{"formula": "AlN(10-10), with one NH2 on each top Al and one H on each top N, after adsorbing 6.5 HCl per nm²", "case": "0.93 nm² cell", "xc": "rev-vdW-DF2//r2SCAN+rVV10", "E_vac(modified) − E_vac(unmodified), each relative to the potential deep in the slab [eV]": 0.58}
{"formula": "Br-substituted a-HfO2, 6.7 of the initial 6.7 OH per nm² exchanged for Br", "case": "A = 1.20 nm² per surface cell", "xc": "r2SCAN+rVV10", "remark": "a rebuilt layer, which a real surface needn't reach; one patch of a glass that a learned potential made", "E_vac(modified) − E_vac(unmodified), each relative to the potential deep in the slab [eV]": 2.09}